According to r2SCAN+rVV10, a film of Al2O3(0001) (R-3c) on TiAl(101) (P4/mmm) (remark: an idealized interface; this method failed its lab check) has an inverse interface capacitance with frozen ions of -0.1 m²/F and an added equivalent oxide thickness with frozen ions of 0.0 Å.
At the r2SCAN+rVV10 with HSE06 band edges level, a Ga2O3(01-12) (R-3c)/InNbO4(010) (P2/c) heterostructure shows a valence offset (film less substrate) of 0.65 eV and a conduction offset (film less substrate) of 0.42 eV.
At the r2SCAN+rVV10 with HSE06 band edges level, a CuPd(110) coating on Al2O3(100) (β-gallia type) shows an electron barrier of 2.98 eV.
At the DFT-HSE06 level, an AgAlTe2(110) (I-42d)/GaSb(110) (F-43m) heterostructure (remark: not checked against measurements) shows a valence offset (film less substrate) of -0.81 eV and a conduction offset (film less substrate) of 0.50 eV.
At the a dielectric-dependent hybrid+SOC level, the Ba0.5Pb0.5Hf0.75Sn0.25O3/PbHfO3 interface on a (001) Ba0.5Pb0.5Hf0.75Sn0.25O3 substrate shows a hole barrier from the first layer into the second of -0.511 eV, a computed first layer's gap of 4.521 eV and a computed second layer's gap of 3.298 eV.
At the r2SCAN+rVV10 with HSE06 band edges level, a LiZnN(110) (F-43m)/SrN6(011) (Fddd) heterostructure shows a valence offset (film less substrate) of 2.44 eV and a conduction offset (film less substrate) of -0.57 eV.
According to DFT-r2SCAN, the a-Al0.6Zr0.4O1.46N0.16/InAs insulator-semiconductor interface (remark: a learned potential made the glass; this method failed its lab check) has an insulator density of 4.093 g/cm³ and an insulator's optical permittivity of 3.715.
According to r2SCAN+rVV10 with HSE06 band edges, monolayer MoSi2N4 on Mg(0001) (remark: this method failed a lab check: a barrier's change between two contacts, against spectra) has an electron barrier of 0.155 eV and a hole barrier of 2.222 eV.
At the r2SCAN+rVV10 level, a film of Ge2ON2(110) (Cmc21) on InGa3N4(010) (Cm) [wurtzite (11-20)] shows a work of separation of 2.56 J/m², a shortest distance across of 1.85 Å and an interface dipole of 0.44 eV.
According to r2SCAN+rVV10, bilayer TiNbTe4 has a normal stiffness of 55.9 GPa/nm, a shear stiffness of 24.4 GPa/nm and a gap between the layers' outermost nuclei of 3.243 Å.
At the DFT-r2SCAN level, a crystalline Ru3Re/a-HfO2 gate stack, with 7 interfacial O atoms per nm² (remark: a learned potential made the glass; this method failed its lab check) shows an effective work function of 5.320 eV.
According to r2SCAN with HSE06 band edges, a largely disordered Be3Ta/a-HfO2 gate stack, with 2 interfacial O atoms per nm² (remark: a learned potential made the glass; doubtful) has a hole barrier of 4.269 eV.
According to r2SCAN+rVV10 with HSE06 band edges, I-42d MgSiAs2(101) on R-3m KPrS2(10-14) (remark: 4f levels left out) has a valence offset (film less substrate) of 1.44 eV and a conduction offset (film less substrate) of 0.12 eV.
According to r2SCAN+rVV10, a film of SrSiO3(11-1) (C2/c) on ZnTe(110) (F-43m) has a work of separation of 0.59 J/m², a shortest distance across of 1.97 Å and an interface dipole of -1.01 eV.
According to r2SCAN+rVV10 with HSE06 band edges, monolayer SnSe2 on TiS2 (remark: this method failed a lab check: a barrier's change between two contacts, against spectra) has an electron barrier of 0.743 eV and a hole barrier of 0.692 eV.
At the HSE06+SOC level, the Al0.25Ga0.75As0.0625Sb0.9375/In0.3125Ga0.6875As0.0625Sb0.9375 interface on a (001) AlSb substrate shows an electron barrier from the first layer into the second of -0.281 eV, a hole barrier from the first layer into the second of -0.143 eV, a computed first layer's gap of 0.710 eV and a computed second layer's gap of 0.287 eV.